ZnInAsSe [R3m, no. 160] by TM (remark: doubtful: the cell isn't fully relaxed) → V/N 25.4 Å^3/atom
ZnSiSb2 [Pna21, no. 33] by PET-MAD-S 1.6 (machine-learned potential) → V/N 27.5 Å^3/atom
HfTaPdSb3 [I212121, no. 24] by DFT-HSE06 → V/N 21.0 Å^3/atom
VB3 [R-3m, no. 166] by PET-OMat-S (machine-learned potential) → V/N 8.5 Å^3/atom